Calculated properties

gaseous Ni(C2H5)Cl2I
functional: PBE0-D3(BJ)//ωB97X-D3(BJ)
remark: spin-contaminated; a ground state's spin is unsure; a species has a lower, rearranged form
ΔE(triplet → singlet): 2.9 kJ/mol

gaseous Ni(N(CH3)2)Cl
functional: r2SCAN-D4//ωB97X-D3(BJ)
remark: the singlet is spin-contaminated, so the true gap may be twice this
ΔE(triplet → singlet): 35.0 kJ/mol